formula; symmetry; functional; remark; result
DyPt2Si; Pnma; DFT-r2SCAN; -; "reflectance (λ = 450 nm) 48 %; reflectance (λ = 550 nm) 51 %; reflectance (λ = 633 nm) 51 %; reflectance (λ = 650 nm) 51 %"
Pd2HfY; P4/mmm; DFT-r2SCAN; -; "shear modulus 31.6 GPa; Young's modulus of elasticity 87.0 GPa; Poisson's ratio 0.38; ρ 9.99 g cm⁻³; bulk modulus of elasticity 118 GPa; universal elastic anisotropy index 0.15"
Pt3RuCa2Si4; P-4m2; DFT-r2SCAN; metallic, and in good metals electrons carry most of the heat; "bulk modulus divided by modulus of rigidity 2.37; longitudinal elastic wave velocity (v_l) 5.16 km s⁻¹; v_t 2.68 km s⁻¹; average elastic wave velocity v_m 3.00 km s⁻¹; Debye temperature 347 K; amorphous limit of the lattice thermal conductivity 0.88 W/m·K"
FeMnHf2; Fm-3m; DFT-r2SCAN; -; density of states at the Fermi energy 1.03 per eV per atom
Zn2YCeAs2O2; P4mm; DFT-r2SCAN; -; "mean Bader atomic volume of cerium 18.7 Å3; mean Bader atomic volume of yttrium 14.2 Å3; mean Bader atomic volume of zinc 13.9 Å3; mean Bader atomic volume of arsenic 28.0 Å3; mean Bader atomic volume of oxygen 13.0 Å3"
AlK3Se3; P2_1/c; DFT-r2SCAN; -; r2SCAN band gap without spin-orbit coupling 3.16 eV
VYB4; Pbam; DFT-r2SCAN; -; "reflectance (λ = 450 nm) 45 %; reflectance (λ = 550 nm) 46 %; reflectance (λ = 633 nm) 47 %; reflectance (λ = 650 nm) 48 %"
CuPd14W; P4/mmm; DFT-r2SCAN; -; density of states at the Fermi energy 0.84 per eV per atom